Calculated properties

formula; space group; case; functional; remark; result
Cu; -; (0001) thin film, ~15 Å thick, outermost Cu replaced by Ag; PBEsol; -; mean density of states in a window of roughly ±0.2 eV centred on EF 0.306 states/eV per atom
WTaC; P3m1, trigonal; -; PBEsol; -; "mean density of states in a window of roughly ±0.2 eV centred on EF 0.323 states/eV per atom; mean Fermi velocity ⟨vF⟩ 6.796 10⁵ m/s"
TaNbN2; Imm2; (100) surface, 4.4 Å film; r2SCAN; -; mean density of states in a window of roughly ±0.2 eV centred on EF 0.748 states/eV per atom
Ta3Hf; Cmmm, orthorhombic; -; PBEsol; -; mean density of states in a window of roughly ±0.2 eV centred on EF 1.480 states/eV per atom
B2 AlRh(1 1 0) surface; -; 12.7 Å thick layer; PBEsol; -; mean density of states in a window of roughly ±0.2 eV centred on EF 0.329 states/eV per atom
SiAl2(10-10) surface; P-3m1, trigonal; 17.2 Å thick layer; PW91; -; mean density of states in a window of roughly ±0.2 eV centred on EF 0.395 states/eV per atom
CuSe2(0 1 0) surface; Pnnm, orthorhombic; 9.2 Å thick layer; r2SCAN; -; mean density of states in a window of roughly ±0.2 eV centred on EF 0.472 states/eV per atom
ordered ZrSi0.5Ge0.5(0 1 0) surface; P21/m, monoclinic; 5.8 Å thick layer; PBE; -; mean density of states in a window of roughly ±0.2 eV centred on EF 0.420 states/eV per atom
MoTiC(11-20) surface; P3m1, trigonal; 6.0 Å thick layer; RPBE; -; mean density of states in a window of roughly ±0.2 eV centred on EF 0.861 states/eV per atom
CoNiSi4; R-3m; (11-20) surface, 3.8 Å film; r2SCAN; doubtful; mean density of states in a window of roughly ±0.2 eV centred on EF 0.448 states/eV per atom
CdAg2Li(1 1 0) surface; P4/mmm, tetragonal; 6.8 Å thick layer; PBE+D3(BJ); -; mean density of states in a window of roughly ±0.2 eV centred on EF 0.372 states/eV per atom
Al2Ti(0 0 1) surface; I41/amd, tetragonal; 12.0 Å thick layer; PBE; -; mean density of states in a window of roughly ±0.2 eV centred on EF 0.489 states/eV per atom
ordered Zr0.5Ti0.5Te2; P2/m, monoclinic; freestanding sheet, 3-layer slab; PBE+D3(BJ); doubtful: the k-mesh, or the interpolation on it, may be too coarse; mean density of states in a window of roughly ±0.2 eV centred on EF 0.354 states/eV per atom
Al6Ni; R-3m, rhombohedral; -; r2SCAN; -; mean density of states in a window of roughly ±0.2 eV centred on EF 0.369 states/eV per atom
Al3Cu(0 1 0) surface; C2/m, monoclinic; 7.0 Å thick layer; r2SCAN; -; mean density of states in a window of roughly ±0.2 eV centred on EF 0.365 states/eV per atom
FeTi; -; (110) thin film, ~12 Å thick, outermost Fe replaced by Cr; LDA; -; mean density of states in a window of roughly ±0.2 eV centred on EF 0.873 states/eV per atom
Ru2P; Fm-3m; -; LDA; -; "mean density of states in a window of roughly ±0.2 eV centred on EF 1.254 states/eV per atom; mean Fermi velocity ⟨vF⟩ 4.946 10⁵ m/s"
Mo5Ti; P2/m, monoclinic; -; PW91; -; mean density of states in a window of roughly ±0.2 eV centred on EF 0.629 states/eV per atom
CoFe; Cmme; (110) surface, 9.1 Å film; PW91; -; "mean density of states in a window of roughly ±0.2 eV centred on EF 1.028 states/eV per atom; spin polarization near the Fermi level -40.98 %; largest single-site spin moment (m_max) 2.691 μB"
MnFePBr; Pmm2; sheet, 3 layers; rVV10; -; "mean density of states in a window of roughly ±0.2 eV centred on EF 0.676 states/eV per atom; spin polarization near the Fermi level 41.95 %; largest single-site spin moment (m_max) 2.444 μB"
MoTi(1 0 0) surface; Cmmm, orthorhombic; 4.7 Å thick layer; PBEsol; -; mean density of states in a window of roughly ±0.2 eV centred on EF 1.337 states/eV per atom
NiFe2Ru(1 1 0) surface; P4/mmm, tetragonal; 6.3 Å thick layer; r2SCAN; -; "mean density of states in a window of roughly ±0.2 eV centred on EF 0.620 states/eV per atom; spin polarization near the Fermi level -37.71 %; largest single-site spin moment (m_max) 3.330 μB"
AuFeSe2; R3m; (11-20) surface, 4.1 Å film; PBE; -; "mean density of states in a window of roughly ±0.2 eV centred on EF 1.088 states/eV per atom; spin polarization near the Fermi level 0.77 %; largest single-site spin moment (m_max) 3.182 μB"
MnP-type PdSi(0 1 0) surface; -; 3.5 Å thick layer; rev-vdW-DF2; -; mean density of states in a window of roughly ±0.2 eV centred on EF 0.501 states/eV per atom